First-principles data

DFT (PBE) run on Sn₂Co₃Te₂ (space group R3̄m, #166) finished: density of states within about 0.2 eV of the Fermi level = 0.775 states/eV per atom